First-principles data

At the MACE-MPA-0 (machine-learned potential) level, La2TiAlSe6 (space group P4/mmm, no. 123) shows a formation energy of -1.24 eV per atom.
At the RPBE level, CdMnO3 (space group I4/mcm, no. 140) (remark: doubtful: it includes the strain energy of another functional's geometry) shows a formation energy of -1.30 eV per atom.
At the vdW-DF-C09 level, a two-dimensional (2D) nanosheet of Zr3SnS8 shows a formation energy of -1.38 eV per atom.
At the GGA-PBEsol level, PdNiSi2 (space group P21/m, no. 11) shows a formation energy of -0.59 eV per atom.